{"compound": "ZrRbCsCl6", "space_group": "F-43m", "system": "+1.6% uniaxial strain along [110]", "method": "DFT-PBE", "density ρ [g/cm^3]": 2.889, "mean distance to the closest neighbouring atom [Å]": 2.764, "min. Cs–1NN distance [Å]": 3.744, "longest Cs bond length in the first coordination shell [Å]": 3.811, "avg. transverse strain ε_T [%]": -0.429}
{"compound": "ramsdellite manganese dioxide", "space_group": "Pnma", "method": "DFT-r2SCAN", "calculated lowest direct bandgap [eV]": 1.722, "expt.": "MnO2 (β, P42/mnm): band gap 0.26 eV"}